Q: What does HSE06 hybrid DFT give for Na_{Hf} in orthorhombic HfO₂ (#29) (with the pure elements as reservoirs) (remark: a hybrid suits this metal reservoir poorly; not checked against measurements)?
A: The formation energy with Fermi level in mid gap is 6.86 eV, the most stable charge with Fermi level in mid gap is -3 e, the formation energy with Fermi level at valence band top (charge -1) is 12.94 eV and the formation energy with Fermi level at valence band top (charge -3) is 15.97 eV.